First-principles data

Q: What does B2GP-PLYP-D3(BJ)//ωB97X-D3(BJ) give for the reaction V(NH₂)(g) + e⁻ → V(g) + NH₂⁺(g) + 2e⁻ (remark: not checked against measurements; a ground state's spin is unsure)?
A: The reaction threshold energy from thermochemistry at 0 K is 14.32 eV.

Task: estimate the r2SCAN-D4//PBE0-D3(BJ) result for the gas-phase reaction TiCl2(NMe2)2 → TiCl(NMe2)2 + Cl.
Answer: DH_298 (bond dissociation enthalpy) 461.6 kJ mol⁻¹

Task: estimate the ωB97M-V/SMD//B3LYP-D4 with no outer waters result for aqueous [Ti(C8H5O4)(OH)3(H2O)2] (distorted octahedral, singlet, ligand bound by 1 carboxyl O, protonated at carboxyl O; ligand, in any protonation state: phthalate).
Answer: WBI(Ti–O_carboxyl) 0.40, minimum titanium–hydroxide Wiberg bond index 0.93, max. WBI(Ti–OH) 1.08, smallest Ti–O(water) Wiberg bond index (WBI) 0.24 and maximum titanium–water bond order (Wiberg) 0.25

Q: What does PBE0-D3(BJ) give for the gas-phase reaction BH2(OH) → BH + H2O (remark: not checked against measurements; the saddle lies below the separated products)?
A: The single-step enthalpy barrier at 298 K is 468.6 kJ mol⁻¹ and the STS − S_reactants at 298 K and 1 bar, single step is 12 J/(mol K).

Task: estimate the B3LYP-D4/C-PCM result for the aqueous cleavage of the Si-O bond of Si(OSi(OH)3)(OH)2-OSi(OH)3 (a cluster model of SiO2) by HF (3 further explicit waters, etchant at 1 mol/L, associative path) (remark: this method missed its lab check).
Answer: ΔG(lower → upper point) at T = 25 °C using the barrier-determining pair from ωB97M-V 47.2 kJ mol⁻¹

Task: estimate the r²SCAN result for a Ga atom (bonded to 4 O at 1.80 to 1.92 Å) in InGaZnO₄ in the amorphous phase (defect-free quenched configuration #3) (remark: such values missed their lab check; a learned potential made the glass).
Answer: ⁷¹Ga quadrupole coupling constant (C_Q) -30.3 MHz and electric field gradient asymmetry parameter 0.55

Task: estimate the r2SCAN+rVV10 result for RuCp2 adsorbed on AlN(0001), with NH2 on three in four of the top Al atoms and NH3 on the rest (molecular adsorption, coverage 1.00 nm⁻²) (remark: the slab has an unscreened polarization field).
Answer: substrate deformation energy E_def,sub 0.01 eV, E(adsorbate in adsorbed geometry) − E(relaxed free adsorbate) 0.00 eV, interaction energy of adsorbate and substrate frozen in their adsorbed geometries -0.52 eV and adsorption energy contribution from nonlocal vdW correlation -0.39 eV

Q: What does DD-PBE0 on HSE06 geometries give for a substitutional In impurity at the Hf site adjacent to a missing O atom (InHf–VO) in monoclinic hafnium oxide (charge -2, spin 1/2, on the O site with 3 Hf at a mean 2.08 Å, about C1 symmetry, nucleus: Hf with 7 O at 2.08 to 2.23 Å, 3.33 Å from the atom with the most spin)?
A: The atomic spin population (Voronoi partitioning) is 0.095 electrons.

Task: estimate the ωB97X-D3(BJ) result for the product complex of the gas-phase ligand exchange SiHCl3 + Al(N(CH3)2)3 → SiCl3N(CH3)2 + AlH(N(CH3)2)2 (singlet).
Answer: r_Si–H (bond cleaved in the reaction) 3.64 Å, MBO of the Si–H bond that breaks in the reaction 0.00, r_Al–N (bond cleaved in the reaction) 2.12 Å, MBO of the Al–N bond that breaks in the reaction 0.41, r_Si–N (bond formed during the reaction) 1.76 Å and Mayer bond order for the silicon–nitrogen bond established in the course of the reaction 1.03

Task: estimate the PBEsol on rescaled r2SCAN geometries result for cleavage fracture on (100) planes in niobium trialuminide [I4/mmm] (D022 structure, cut between atomic planes 1.92 Å apart, with Nb and Al outermost on both sides) (remark: not checked against measurements).
Answer: relaxed cleavage energy (sum over both faces, 1×1 cell) 4.37 J/m2, unrelaxed cleavage energy (total for both faces) 4.47 J/m2 and rigid-block cohesive strength estimated at the separation of maximum traction in r2SCAN 30.0 GPa

Task: estimate the r2SCAN + dilute-defect thermodynamics result for antisite Al on the Re sublattice (AlRe) in Al₆Re [Cmcm] (remark: not checked against measurements).
Answer: low-T effective defect formation energy, E_f^eff, for the on-stoichiometry crystal 1.27 eV

Q: What does HSE06 on r2SCAN geometries give for an O atom (bonded to 3 In; 2.77 Å from the defect) at an O vacancy holding two H (charge +2; as one H on metal and a hydroxyl; the missing O was bonded to 3 In; nearest metals In at 2.1 Å, In at 2.5 Å, Zn at 2.8 Å, In at 2.9 Å and Zn at 3.4 Å) in amorphous In-Ga-Zn oxide (In:Ga:Zn = 4:2:3) (remark: such values missed their lab check; a learned potential made the glass)?
A: The C_Q (e²qQ/h) of ¹⁷O is 5.91 MHz.